Calculated properties

hydroxylated ($\bar{1}$11) surface of monoclinic ZrO$_{2}$ with 4.5 bridging OH groups per nm², surface Zr atom (bonded to 6 O; 1.4 Å below the adsorbate-free surface's top heavy atom) beside intact adsorbed acetic acid, surface coverage 0.75 nm⁻² by r²SCAN+rVV10 (remark: at best metastable, as a reacted form is lower; a bond of the surface opens) → shortest Zr-O bond distance 1.97 Å, longest Zr–O bond 2.21 Å